Calculations on yttrium copper selenide (Y6CuSe5) (C2/m) with r²SCAN yield an average Y Bader charge of 1.70 e, an average Cu Bader charge of -2.39 e and an average Se Bader charge of -1.57 e.
With r²SCAN, we obtain for lanthanum cobalt gold nitride (La6CoAu2N) (P21/c) a La 5d PDOS at E_F (states/eV/La atom) of 1.06, a La 4f PDOS at E_F (states/eV/La atom) of 0.10, a Co 3d PDOS at E_F (states/eV/Co atom) of 0.47, an Au 5d PDOS at E_F (states/eV/Au atom) of 0.067 and a N 2p PDOS at E_F (states/eV/N atom) of 0.12.
With r²SCAN, we obtain for BaPdIn2Sn (I4mm) an abs(C_Q) for In of 199 MHz, a highest zero-field quadrupole resonance frequency of the In nuclei of 33.2 MHz, a tin electric field gradient (V_zz) of -1.29 ×10²¹ V/m² and an electric field gradient asymmetry η at the tin nucleus of 0.00.
Calculations on the W-Rh-Pd compound WRhPd (Cmcm) with r²SCAN yield a formation energy of -0.16 eV atom⁻¹.
With r²SCAN, we obtain for the Sc-Mg-Ir compound Sc2MgIr2 (Immm) a ⟨V_Bader⟩(Sc) of 11.2 Å3, a ⟨V_Bader⟩(Mg) of 6.1 Å3 and a ⟨V_Bader⟩(Ir) of 31.4 Å3.
With r2SCAN+rVV10, we obtain for W3MoTe4Se4 (P-6m2) a theoretical bandgap of 0.40 eV.
With r²SCAN, we obtain for the Co-Ni compound Co3Ni (R-3m) a density of states at the Fermi level of 0.81 per eV per atom.
With r²SCAN, we obtain for the Mg-Ti-Rh-Pt compound MgTiRhPt (F-43m) a Ti 3d orbital occupancy per atom of 2.8, an E_F-referenced center of mass of the occupied Ti 3d partial DOS of -2.94 eV, a Rh 4d orbital occupancy per atom of 8.6, an E_F-referenced center of mass of the occupied Rh 4d partial DOS of -2.98 eV, a Pt 5d orbital occupancy per atom of 9.1 and an E_F-referenced center of mass of the occupied Pt 5d partial DOS of -4.36 eV.
With r²SCAN, we obtain for the Co-Pt compound Co2Pt (Cmcm) a 44 component of the elastic stiffness tensor in Voigt notation of 79.7 GPa, a 55 component of the elastic stiffness tensor in Voigt notation of 94.9 GPa and a 66 component of the elastic stiffness tensor in Voigt notation of 93.8 GPa.
Calculations on the Mg-Bi compound MgBi (P212121) with r2SCAN+rVV10 yield an electron density-of-states effective mass of 0.13 m0, an effective density of states at the conduction band edge at 300 K of 1.2e+18 per cm³, a ΔE to next CB of 0.21 eV, an effective mass of a hole (m*_h) of 0.41 m0, a hole density-of-states effective mass of 1.5 m0 and a valence band effective density of states N_v at 300 K of 4.6e+19 per cm³.
With r²SCAN, we obtain for LaIrSi (P213) a real dielectric function ε_1(633 nm) of 1.7 and an ε″(633 nm) of 19.
Calculations on the Ca-Rh-Pd-Ga compound Ca2RhPd3Ga4 (P-4m2) with r²SCAN (remark: metallic, and in good metals electrons carry most of the heat) yield a ratio of bulk modulus to shear modulus of 3.85, a longitudinal sound velocity of 4.42 km/s, a speed of sound (transverse waves) of 1.94 km/s, a mean acoustic wave velocity of 2.19 km/s, a Debye temperature θ_D of 246 K and a minimal lattice thermal conductivity (k_min) of 0.66 W m-1 K-1.
Calculations on La2Co2Sn2C (C2/m) with HSE yield a theoretical bandgap of 0.00 eV.
Calculations on sumanene (C21H12) with r2SCAN+rVV10 yield a 11 component of the elastic stiffness tensor in Voigt notation of 28.6 GPa, a 12 component of the elastic stiffness tensor in Voigt notation of 7.6 GPa, a 13 component of the elastic stiffness tensor in Voigt notation of 5.9 GPa, a 33 component of the elastic stiffness tensor in Voigt notation of 20.8 GPa, a 44 component of the elastic stiffness tensor in Voigt notation of 3.3 GPa and a 14 component of the elastic stiffness tensor in Voigt notation of -1.8 GPa.
With r²SCAN, we obtain for MgAuZn2 (I-4m2) a real dielectric function ε_1(633 nm) of -27 and an ε″(633 nm) of 24.
Calculations on the Ba-Pd-Zn compound BaPd2Zn2 (I4/mmm) with r²SCAN yield an abs. cross section per particle volume (small sphere in water, 400–700 nm) of 22 μm²/μm³ and an abs. cross section per particle volume (small sphere in water, 700–1350 nm) of 7.2 μm²/μm³.
With r²SCAN, we obtain for the La-Sc-In compound LaSc5In6 (Immm) a theoretical bandgap of 0.00 eV.
With r²SCAN, we obtain for iridium palladium germanide (IrPdGe2) (Pmn21) an intensity reflection coefficient at 450 nm of 49 %, an intensity reflection coefficient at 550 nm of 50 %, an intensity reflection coefficient at 633 nm of 50 % and an intensity reflection coefficient at 650 nm of 51 %.
With r²SCAN, we obtain for the Sc-Rh-Pt compound Sc4Rh2Pt (R-3m) a density of states at the Fermi level of 0.51 per eV per atom.
With HSE, we obtain for PSF3 (P21/c) a theoretical smallest direct gap of 6.25 eV and a theoretical energy gap including spin-orbit interaction of 6.22 eV.
Calculations on the Nb-Pd-Au compound Nb2Pd4Au3 (C2/m) with r²SCAN yield a L* (CIELAB colour) of 78, an a* value of 1, a b* value of -1 and a C* (CIELAB color) of 1.
With r2SCAN+SOC, we obtain for Cs2PtCl3F (Amm2) a r2SCAN+SOC band gap of 2.15 eV.
With HSE, we obtain for silver tin bromide (AgSnBr3) (P21/m) a theoretical bandgap of 3.07 eV.
Calculations on strontium iridium palladium germanide (Sr2IrPd3Ge4) (P-4m2) with r²SCAN yield a spectral width of the hyperbolic regime of 0.00 eV and an avg. Im ε_inter for λ from 800 to 2500 nm of 35.
Calculations on tin vanadium chloride (SnVCl6) (P-31c) with r2SCAN+U+rVV10 yield a CBM effective mass of 1.10 m0.
Calculations on InSb-IV (Cmcm) with r2SCAN+rVV10 yield a ⟨V_Bader⟩(In) of 23.9 Å3 and a ⟨V_Bader⟩(Sb) of 32.0 Å3.
With r²SCAN, we obtain for hafnium zirconium oxide (HfZrO4) (I41md) a shear modulus of 67.3 GPa, a Young's modulus of 181 GPa, a ν of 0.35, a D_calc of 8.25 g cm⁻³, an inverse volume compressibility of 188 GPa and a universal elastic anisotropy (A_U) of 5.7.
With r²SCAN, we obtain for WMnB (Pmma) an average W Bader charge of 0.72 e, an average Mn Bader charge of 0.29 e and an average B Bader charge of -1.01 e.
With r²SCAN, we obtain for lithium niobium oxide (LiNb13O33) (C2/m) a ⟨V_Bader⟩(Li) of 5.0 Å3, a ⟨V_Bader⟩(Nb) of 9.4 Å3 and a ⟨V_Bader⟩(O) of 15.6 Å3.
Calculations on the Sc-Pd-Pb compound ScPd2Pb (Fm-3m) with r²SCAN yield a ⟨V_Bader⟩(Sc) of 10.9 Å3, a ⟨V_Bader⟩(Pd) of 20.3 Å3 and a ⟨V_Bader⟩(Pb) of 21.5 Å3.
With r²SCAN, we obtain for NaBiP4O12 (P21/c) an average Na Bader charge of 0.91 e, an average Bi Bader charge of 2.26 e, an average P Bader charge of 3.88 e and an average O Bader charge of -1.56 e.
With r2SCAN shifted to the HSE06 gap, we obtain for RbWSbO6 (Ima2) a refractive index along the a axis at 589 nm of 1.98, a refractive index along the b axis at 589 nm of 2.02 and a refractive index n_c at 589 nm of 1.99.